{"compound": "In3YLa2Te6", "space_group": "#12", "method": "r²SCAN+rVV10", "band-gap shift per unit pressure [meV/GPa]": -210, "calculated band gap volume deformation potential [eV]": 6.57, "calculated direct band gap deformation potential ∂E_g,dir/∂ln V [eV]": 3.71, "bulk modulus under hydrostatic loading [GPa]": 31.3}